{"compound": "beta-Si3N4", "space_group": "P63/m", "system": "Mg on Si's site next to a vacancy of N, charge 0, spin 1/2, on the N site with 3 Si at a mean 1.73 Å, about Cs symmetry, nucleus: Si with 3 N at 1.69 Å, with the most spin", "method": "PBEsol on HSE06 geometries", "remark": "this charge is never the stable one; the isotropic part lacks core polarization", "isotropic HFCC of ²⁹Si [MHz]": -155, "b(²⁹Si) (A∥ = a + 2b) [MHz]": -18.9}
{"compound": "association equilibrium [WOF₆]²⁻ + HF ⇄ [WF₇(OH)]²⁻ in aqueous medium", "method": "ωB97M-V/SMD//B3LYP-D4 with 12 explicit outer waters plus a DLPNO-CCSD(T) correction found without them", "remark": "not checked against measurements, and ωB97M-V/SMD's mean absolute error on binding constants is 1.8 log units", "log10(K_eq) at T = 25 °C": -20.1}
{"compound": "amorphous HfO₂ with 6.7 OH/nm²", "system": "reaction O-H* + Ru(tmm)(CO)3 → O-Ru(CO)3(tmm·H)* (Ru(tmm)(CO)3 = tricarbonyl(trimethylenemethane)ruthenium) at a full inhibitor layer of butanethiol (bound by BuSH + OH* → C4H9S* + H2O; 3.3 per nm²), supercell area of 1.19 nm²", "method": "r2SCAN+rVV10", "remark": "not checked against measurements; one patch of a glass that a learned potential made", "reaction energy from the separated reactants to the adsorbed products [eV]": 0.84}
{"compound": "Ir(111)-(2×2) with 0.25 ML of O in fcc sites", "system": "C atom (in C2H3O; bonded to O and C, and to O of the surface) of reacted acetic acid (split into C2H3O (on Ir and O) and OH (on Ir)), coverage = 0.98/nm2", "method": "r2SCAN+rVV10", "remark": "other products may be lower", "C–O bond length [Å]": 1.27, "internuclear distance of the carbon-carbon bond [Å]": 1.49, "length of the C-O bond to the substrate [Å]": 1.27, "height along the surface normal, measured from the adsorbate-free slab's topmost heavy atom [Å]": 1.4}